Calculated properties

trigonal barium nickel palladium oxide (Ba2NiPdO6) (space group P3m1, trigonal) by PBEsol+U → CBM effective mass 3.05 m_0
tetragonal beryllium selenide (BeSe) (space group P4_2/mnm, tetragonal) by hybrid DFT (HSE06) → E_form -0.88 eV/atom
orthorhombic intermetallic Ta4Nb4CoRu (space group Cmmm, orthorhombic) by DFT (LDA) → electronic density of states near the Fermi level (within about 0.4 eV) 0.795 states/eV per atom, maximum local spin moment 0.000 Bohr magnetons
rhombohedral yttrium gallium hydride (YGaH6) (space group R-3m, rhombohedral) by GAM → electronic density of states near the Fermi level (within about 0.2 eV) 0.067 states/eV per atom